Computed values

Compound & System & Theory & Remark & Net s spin on the atom (in its PAW sphere) [electrons] & Net p spin on the atom (in its PAW sphere) [electrons] \\
\hline
amorphous form of InGaZnO$_{4}$ & O atom (neighbours Zn at 2.04 Å (which has 4 O), In at 2.11 Å (4 O), In at 2.16 Å (5 O), In at 2.22 Å (6 O); 3.15 Å from the defect) at an O vacancy (charge +1; the missing O was bonded to 1 In and 2 Ga; nearest metals Ga at 2.2 Å, In at 2.3 Å, Ga at 2.9 Å, In at 2.9 Å and Zn at 3.6 Å) & r²SCAN & a learned potential made the glass; this form is never the stable one in HSE06 & 0.005 & 0.053 \\